Simulation summary

H-covered InP(001), 2×2 reconstructed, neutral S atom on P's site, 1 H atom per dimer, A<sub>cell</sub> = 1.39 nm² | r2SCAN+rVV10 (remark: this method missed its lab check) | segregation energy from the ninth atomic layer to the third atomic layer (negative if favourable): -0.36 eV | segregation energy from the ninth atomic layer to the fifth atomic layer (negative if favourable): -0.14 eV | segregation energy from the ninth atomic layer to the seventh atomic layer (negative if favourable): -0.07 eV
clean GaAs(001)-c(4×4)β, neutral In atom on Ga's site, 1.28 nm² cell | RPBE//r2SCAN+rVV10 (remark: r2SCAN+rVV10 missed its lab check) | segregation energy from the ninth atomic layer to the third atomic layer (negative if favourable): -0.22 eV | segregation energy from the ninth atomic layer to the fifth atomic layer (negative if favourable): -0.03 eV | segregation energy from the ninth atomic layer to the seventh atomic layer (negative if favourable): -0.03 eV
clean GaAs(001)-c(4×4)β, neutral Zn atom on Ga's site, 1.28 nm² cell | r2SCAN+rVV10 (remark: this method missed its lab check; may include the trapping of the dopant's carrier) | segregation energy from the ninth atomic layer to the third atomic layer (negative if favourable): -0.25 eV | segregation energy from the ninth atomic layer to the fifth atomic layer (negative if favourable): -0.02 eV | segregation energy from the ninth atomic layer to the seventh atomic layer (negative if favourable): 0.01 eV
bare GaAs (001) slab with a c(4×4)β surface reconstruction, neutral Si atom on Ga's site, A = 1.28 nm² per surface cell | rev-vdW-DF2//r2SCAN+rVV10 (remark: r2SCAN+rVV10 missed its lab check) | segregation energy from the ninth atomic layer to the third atomic layer (negative if favourable): -0.67 eV | segregation energy from the ninth atomic layer to the fifth atomic layer (negative if favourable): -0.26 eV | segregation energy from the ninth atomic layer to the seventh atomic layer (negative if favourable): -0.11 eV